compound; space group; case; theory; remark; result; experiment
Y2Pt3ZnGa4; C222, No. 21; Ni_Pt (4-fold site), 1 of 9 replaced; HISS; doubtful: the cell isn't fully relaxed; density of states within about 0.4 eV of the Fermi energy 0.344 states/eV per atom; -
PdRuF6; R-3; Os substituting for Ru, 1 in 4; r2SCAN meta-GGA; doubtful: the cells may be in different spin or electronic states, so their differences needn't come from the stated change; substitutional energy 0.29 eV; -
CsCeS2; R-3m, No. 166; -; HSE06 hybrid DFT; -; largest on-site spin moment 0.983 Bohr magnetons; -
chalcopyrite silver indium telluride; -; Bi_In, 1 of 10 replaced; DFT-LDA; -; "computed max. energy gap near EF 0.278 eV; computed E_LUMO − E_HOMO 0.278 eV"; undoped AgInTe2 (chalcopyrite, I-42d): band gap = 0.97 eV (300 K)
Cr2As(001) surface; P4/nmm, No. 129; film thickness 18.7 Å; DFT-LDA; doubtful; "density of states within about 0.2 eV of the Fermi energy 0.795 states/eV per atom; spin polarisation near the Fermi level -6.09 %; largest on-site spin moment 1.638 Bohr magnetons"; -
Ba5Sb2O2; C2/m, No. 12; -; MACE-MPA-0 (machine-learned potential); -; volume 35.0 Å^3/atom; -
NaGeP(11-20) surface; P6_3mc, No. 186; film thickness 10.9 Å; HISS; -; computed direct gap Eg,dir 1.322 eV; -
potassium plumbate (K2PbO3); Cmc2_1, No. 36; N_O (next to 2 Pb), 1 of 18 replaced; r2SCAN meta-GGA; -; substitutional energy 4.65 eV; -
Rb2NaIrBr6; P-3m1; (11-20) surface, 11.0 Å film; HSE06 hybrid DFT; -; "mean nearest-neighbour (NN) spacing 2.723 Å; slab thickness between the outermost nuclei 10.90 Å; shortest interatomic distance d_min 2.492 Å"; -
Ti6CoNi2Pd3; Cmmm, No. 65; -; SevenNet-l3i5 (machine-learned potential); doubtful: it relaxed to a cell whose proportions differ from the given one's by over 8%; E_f -0.48 eV per atom; -
Hf12ZrAl3; P4/mmm, No. 123; -; SCAN+rVV10; -; density of states within about 0.4 eV of the Fermi energy 0.957 states/eV per atom; -
Ca3MgO4; Cmmm, No. 65; Ga_Mg, 1 of 4 replaced; HSE06 hybrid DFT; -; "computed max. energy gap near EF 2.522 eV; computed E_LUMO − E_HOMO 1.275 eV; total magnetization of the cell 1 Bohr magnetons; largest on-site spin moment 0.384 Bohr magnetons"; -
zircon-type ZrSiO4; -; Rh_Si, 1 of 6 replaced; r2SCAN meta-GGA; -; substitutional energy 9.67 eV; -
Sc2InAlN4(110) surface; P4mm, No. 99; film thickness 11.1 Å; r2SCAN+D3(BJ); -; E_vac − E_CBM 2.87 eV; -
Ag4TaVP2O12; Cm, No. 8; -; r2SCAN meta-GGA; doubtful: it includes the strain energy of another functional's geometry; E_f -1.93 eV per atom; -
Ca2Pd4InSb3; P-4m2, No. 115; neutral Pd_Ca, 30-atom supercell, referenced to the pure elements; r2SCAN+SOC; doubtful: it includes the strain energy of another functional's geometry; formation energy 3.12 eV; -
Ti3Nb3Ta2C6; Pm, No. 6; -; MS0; doubtful: it includes the strain energy of another functional's geometry; enthalpy of mixing ΔH_mix from the Cmcm end members Ti3TaC3 and Nb3TaC3 -11.45 meV atom⁻¹; -
La2Ir(10-10) surface; P-3m1, No. 164; film thickness 10.9 Å; r2SCAN+SOC; -; E_surf 0.90 J m⁻²; -
Hf3VN4; Pm-3m, No. 221; -; r2SCAN+D3(BJ); not the ground state; volume 11.1 Å^3/atom; -
MgLaPd2Ge2(10-10) surface; P-3m1, No. 164; film thickness 3.7 Å; DFT (PBEsol); -; work function φ 4.15 eV; -
SrPt2Ge(10-10) surface; P6_3/mmc, No. 194; film thickness 7.5 Å; HSE06 hybrid DFT; -; computed band gap 0.00 eV; -
barium chromate (BaCrO4); Pnma, No. 62; substitutional vanadium on the Cr site, 1 of 8 replaced; DSH; -; "computed max. energy gap near EF 4.783 eV; computed E_LUMO − E_HOMO 4.783 eV; total magnetization of the cell 1 Bohr magnetons; largest on-site spin moment 0.815 Bohr magnetons"; undoped BaCrO4 (Pnma): band gap = 2.6 eV
ScCuSe2; -; (110) surface slab, thickness t ≈ 11 Å (ordered-cell indices), Te substitution at the outermost Se sites; HSEsol; -; ionization potential 5.63 eV; -
V3W3N4; P4mm, No. 99; -; PET-MAD-S 1.6 (machine-learned potential); -; "isotropic shear modulus μ (Hill approximation) 128.2 GPa; E_VRH 335.2 GPa; single-crystal elastic constant C11 450.9 GPa; single-crystal elastic constant C12 244.6 GPa; single-crystal elastic constant C13 191.5 GPa; single-crystal elastic constant C33 449.2 GPa"; -